Simulation summary

Calculations on an ordered monolayer of the amine C6H7N (R-NH2 → RNH2*, R = phenyl) on clean platinum (111) surface (grafting density 4.28 molecules/nm², 2 per simulation cell) with r²SCAN+rVV10 on rev-vdW-DF2 geometries (remark: this kind of calculation missed its lab check; such changes were mostly too negative; not every molecule is bonded to the surface) yield a work function difference (coated minus uncoated) of -2.04 eV.
Calculations on the aqueous equilibrium [WO2(C6H4O2)(OH)(H2O)]⁻ + C6H6O2 ⇌ [WO(C6H4O2)2(OH)]⁻ + 2 H2O (ligand, in any protonation state: catecholate) with ωB97M-V/SMD//B3LYP-D4 with no outer waters (remark: not checked against measurements, and ωB97M-V/SMD's mean absolute error on binding constants is 9.3 log units) yield a decadic logarithm of Keq at 25 °C of 1.2 and a standard Gibbs energy of reaction (ΔrG°) at 25 °C of -6.9 kJ mol⁻¹.
Calculations on the reaction of the OH⁻ ion with GeH(SiH3)(OH)-H (a cluster model of SiGe) in water that breaks the Ge-H bond (1 M etchant, 3 more waters treated explicitly, associative channel) with PBE0-D3(BJ)/SMD//B3LYP-D4 (remark: this method missed its lab check; rough, as its top isn't a saddle; ωB97M-V's barriers for Ge and SiGe are far above those from measured etch rates) yield a log10 k (Eyring, per bond, k in s⁻¹, 25 °C, 1 M etchant) of -4.0.
With HSE06, we obtain for interstitial Ar in HfSiO4 (I41/amd) (remark: the carriers may be the host's own; a lower state may be missing; this method missed its lab check) a minimum stable charge q_min of -2 e.
Calculations on a near-interface Si vacancy, HfO2/SiO2 on (110) Si (0.6 Å into the Si from interface 4, the lower (110) face of Si against SiO2, at a site bonded to 1 O + 3 Si) with TASK (remark: one site in one model; one charge is only metastable; the defect moves or rebonds away from this site; includes a wider rearrangement of the stack; the same calculation in HSE06 missed its lab check) yield a (0/-1) charge transition level above the Si VBM of 1.21 eV.
With binary-encounter-Bethe (BEB) theory on G0W0 levels//ωB97X-D3(BJ), we obtain for gaseous ScCl3(C2H4) (name: trichloro(ethylene)scandium) (remark: not checked against measurements) a Maxwell-averaged electron ionisation rate coefficient ⟨σv⟩ at Te = 2 eV of 3.6e-16 m³/s, a Maxwell-averaged electron ionisation rate coefficient ⟨σv⟩ at Te = 3 eV of 3.5e-15 m³/s, a Maxwell-averaged electron ionisation rate coefficient ⟨σv⟩ at Te = 5 eV of 2.5e-14 m³/s and a Maxwell-averaged electron ionisation rate coefficient ⟨σv⟩ at Te = 10 eV of 1.3e-13 m³/s.
Calculations on Al on Mg's site next to Li on Mg's site in MgO (Fm-3m) (in its lowest form at each charge) with HSE06 (remark: the supercell may bias an open shell's anisotropy; not checked against measurements) yield a minimum dE_f/dε over defect orientations for biaxial tensile strain in the (001) plane, q = +1, EF at the VBM of 43 meV/%, a max. slope of formation energy vs. (001) biaxial tensile strain across orientational variants of the defect, q = +1, EF = VBM of 62 meV/%, a strain sensitivity of the defect formation energy under [110] uniaxial tensile stress, signed minimum over orientations (q = +1, Fermi level at VBM) of 15 meV/% and a max ∂E_form/∂ε for [110] uniaxial stress, tension positive, maximum taken over orientations, charge state q = +1, εF = VBM of 33 meV/%.
Calculations on the etch step (*O)2SiF2 + CF3(g) → (*O)SiF2• + *OCF3 (CF3• breaking the Si-O back bond, from the O side; once the site has reacted with 1 HF) on amorphous SiO2 with 4.1 F per nm² (at a site where one Si atom starts bonded to F at 1.56, F at 1.57, O at 1.60, O at 1.60 Å, 1.45 nm² cell) with transition-state theory on HSE06-D3(BJ)//r²SCAN+rVV10 (remark: this method missed its lab check on barriers; one patch of a glass that a learned potential made; one site of one small amorphous model; semilocal DFT tends to lower or remove radicals' barriers; the surface is metastable, as it has a lower form) yield a log10 of the rate constant (s⁻¹) from the adsorbed state at 25 °C of -51.2 and a log10 of the rate constant (s⁻¹) from the adsorbed state at 250 °C of -24.2.